First-principles data

Compound, Space group, Method, Plasma frequency [eV], Rms Fermi velocity [×10⁵ m/s], Resistivity times mean free path [×10⁻¹⁶ Ω m²], Lowest plasma frequency [eV], Highest plasma frequency [eV], Resistivity times mean free path along best axis [×10⁻¹⁶ Ω m²]
Y2GeSi2, Immm, r²SCAN, 3.86, 7.00, 24.5, 3.17, 4.81, 18.3
Ba3Ir2Ga3, Cmcm, r²SCAN, 2.37, 3.14, 30.1, 1.47, 2.90, 19.2
Sc2SiC, C2/c, r²SCAN, 1.68, 4.24, 83.4, 0.92, 2.37, 48.4
Sr2Pt3CuGa4, P-4m2, r²SCAN, 4.72, 6.16, 13.9, 3.38, 5.26, 11.0